r2SCAN+rVV10 run on Zn2MnWS6 (C2) finished: formation energy from the elements = -0.67 eV/atom
r2SCAN run on Hf12Zr3CrC16 (Im-3m, No. 229) finished: formation energy from the elements = -0.96 eV/atom